the gas-phase silylation Si(CH3)3(N(CH3)2) + Si2H6 → CH3N(CH3)Si(CH3)2SiH3 + SiH3CH3 by transition-state theory with Eckart tunneling on ωB97M-V//ωB97X-D3(BJ) (remark: not checked against measurements) -> log10(k∞/cm³ molecule⁻¹ s⁻¹) at 100 °C -62.8, log10(k∞/cm³ molecule⁻¹ s⁻¹) at 200 °C -52.9, log10(k∞/cm³ molecule⁻¹ s⁻¹) at 300 °C -46.4, log10(k∞/cm³ molecule⁻¹ s⁻¹) at 400 °C -41.8
gas-phase reaction CH3C(O)OH + Si(CH3)(OSiH3)3 → CH4 + Si(OSiH3)3(OC(O)(CH3)), second reactant: a molecular model of a methyl; surface modeled: a low-k organosilicate by transition-state theory with Eckart tunneling on PBE0-D3(BJ)//ωB97X-D3(BJ) (remark: not checked against measurements) -> log10(k∞/cm³ molecule⁻¹ s⁻¹) at 100 °C -35.6, log10(k∞/cm³ molecule⁻¹ s⁻¹) at 200 °C -31.6, log10(k∞/cm³ molecule⁻¹ s⁻¹) at 300 °C -29.0, log10(k∞/cm³ molecule⁻¹ s⁻¹) at 400 °C -27.0
the gas-phase ligand exchange MoF6 + BCl3 → MoClF5 + BCl2F by transition-state theory with Eckart tunneling on PBE0-D3(BJ)//ωB97X-D3(BJ) (remark: not checked against measurements) -> log10(k∞/cm³ molecule⁻¹ s⁻¹) at 100 °C -24.3, log10(k∞/cm³ molecule⁻¹ s⁻¹) at 200 °C -22.2, log10(k∞/cm³ molecule⁻¹ s⁻¹) at 300 °C -20.7, log10(k∞/cm³ molecule⁻¹ s⁻¹) at 400 °C -19.7
the gas-phase protolysis Rh(C2H4)2Cp + N2H4 → Rh(NH2NH)(C2H4)2 + CpH by transition-state theory with Eckart tunneling on PBE0-D3(BJ)//ωB97X-D3(BJ) (remark: the same calculation in ωB97M-V missed its lab check on rates) -> log10(k∞/cm³ molecule⁻¹ s⁻¹) at 100 °C -33.4, log10(k∞/cm³ molecule⁻¹ s⁻¹) at 200 °C -29.5, log10(k∞/cm³ molecule⁻¹ s⁻¹) at 300 °C -26.9, log10(k∞/cm³ molecule⁻¹ s⁻¹) at 400 °C -25.1
gas-phase silylation Cu(acac)2 + SiH4 → Cu(SiH3)(acac) + Hacac, Hacac: acetylacetone (enol), acac: acetylacetonate by transition-state theory with Eckart tunneling on PW6B95-D3(BJ)//ωB97X-D3(BJ) (remark: not checked against measurements) -> log10(k∞/cm³ molecule⁻¹ s⁻¹) at 100 °C -32.7, log10(k∞/cm³ molecule⁻¹ s⁻¹) at 200 °C -28.4, log10(k∞/cm³ molecule⁻¹ s⁻¹) at 300 °C -25.6, log10(k∞/cm³ molecule⁻¹ s⁻¹) at 400 °C -23.6
gas-phase silyl group transfer between ZnCl2 and SiHCl3 producing Zn(SiCl3)Cl and HCl by transition-state theory with Eckart tunneling on PBE0-D3(BJ)//ωB97X-D3(BJ) (remark: not checked against measurements) -> log10(k∞/cm³ molecule⁻¹ s⁻¹) at 100 °C -36.9, log10(k∞/cm³ molecule⁻¹ s⁻¹) at 200 °C -31.8, log10(k∞/cm³ molecule⁻¹ s⁻¹) at 300 °C -28.5, log10(k∞/cm³ molecule⁻¹ s⁻¹) at 400 °C -26.1
the gas-phase abstraction WH2Cp2 + NH2 → WHCp2 + NH3 by transition-state theory with Eckart tunneling on PW6B95-D3(BJ)//ωB97X-D3(BJ) (remark: not checked against measurements; overstated, as the saddle lies below the reactants; strong spin-orbit coupling is left out) -> log10(k∞/cm³ molecule⁻¹ s⁻¹) at 100 °C -11.1, log10(k∞/cm³ molecule⁻¹ s⁻¹) at 200 °C -11.4, log10(k∞/cm³ molecule⁻¹ s⁻¹) at 300 °C -11.5, log10(k∞/cm³ molecule⁻¹ s⁻¹) at 400 °C -11.5
gas-phase ligand-exchange reaction MoO2Br2 + SiH2Cl2 → MoO2BrCl + SiH2BrCl by transition-state theory with Eckart tunneling on CCSD(T)//ωB97X-D3(BJ) (remark: not checked against measurements; its basis overbinds saddles with such heavy atoms, so the barrier is probably too low) -> log10(k∞/cm³ molecule⁻¹ s⁻¹) at 100 °C -30.0, log10(k∞/cm³ molecule⁻¹ s⁻¹) at 200 °C -26.8, log10(k∞/cm³ molecule⁻¹ s⁻¹) at 300 °C -24.7, log10(k∞/cm³ molecule⁻¹ s⁻¹) at 400 °C -23.2
gas-phase reaction Pt(acac)2 + AlH3 → PtH(acac) + AlH2(acac), acac: acetylacetonate by transition-state theory with Eckart tunneling on PBE0-D3(BJ)//ωB97X-D3(BJ) (remark: not checked against measurements; a far lower saddle may exist; overstated, as the saddle lies below the reactants) -> log10(k∞/cm³ molecule⁻¹ s⁻¹) at 100 °C -10.7, log10(k∞/cm³ molecule⁻¹ s⁻¹) at 200 °C -11.2, log10(k∞/cm³ molecule⁻¹ s⁻¹) at 300 °C -11.5, log10(k∞/cm³ molecule⁻¹ s⁻¹) at 400 °C -11.7
gas-phase reaction WCl6 + N2H4 → W(NH2NH)Cl5 + HCl by transition-state theory with Eckart tunneling on ωB97M-V//ωB97X-D3(BJ) (remark: this method missed its lab check on rates) -> log10(k∞/cm³ molecule⁻¹ s⁻¹) at 100 °C -20.6, log10(k∞/cm³ molecule⁻¹ s⁻¹) at 200 °C -19.1, log10(k∞/cm³ molecule⁻¹ s⁻¹) at 300 °C -18.1, log10(k∞/cm³ molecule⁻¹ s⁻¹) at 400 °C -17.4
the gas-phase ligand exchange Pt(CH3)2(CO)2 + BH3 → PtH(CH3)(CO)2 + BH2CH3 by transition-state theory with Eckart tunneling on CCSD(T)//ωB97X-D3(BJ) (remark: not checked against measurements; overstated, as the saddle lies below the reactants; its basis overbinds saddles with such heavy atoms, so the barrier is probably too low) -> log10(k∞/cm³ molecule⁻¹ s⁻¹) at 100 °C -15.1, log10(k∞/cm³ molecule⁻¹ s⁻¹) at 200 °C -14.8, log10(k∞/cm³ molecule⁻¹ s⁻¹) at 300 °C -14.5, log10(k∞/cm³ molecule⁻¹ s⁻¹) at 400 °C -14.3
gas-phase protolysis Mo(CH2CHCH2)Cp(CO)2 + CH3OH → Mo(CH2CHCH2)(CH3O)(CO)2 + CpH by transition-state theory with Eckart tunneling on r2SCAN-D4//ωB97X-D3(BJ) (remark: the same calculation in ωB97M-V missed its lab check on rates; part of the path wasn't followed, so the barrier may be higher) -> log10(k∞/cm³ molecule⁻¹ s⁻¹) at 100 °C -31.0, log10(k∞/cm³ molecule⁻¹ s⁻¹) at 200 °C -27.5, log10(k∞/cm³ molecule⁻¹ s⁻¹) at 300 °C -25.2, log10(k∞/cm³ molecule⁻¹ s⁻¹) at 400 °C -23.5